1. tetragonal Sr4GeS5 (space group I4), pressurized to 2 GPa: MACE-MPA-0 (machine-learned potential) volume 25.8 Å³ per atom
2. TeSe3O8 (space group Ama2): r2SCAN+rVV10+SOC volume 14.9 Å³ per atom
3. triclinic SbP3O4F4 (space group P1): r2SCAN+D4 volume 15.7 Å³ per atom
4. MoPd4 (space group R-3m), +1.5% biaxial strain in the (0001) plane: SevenNet-0 (machine-learned potential) volume 15.7 Å³ per atom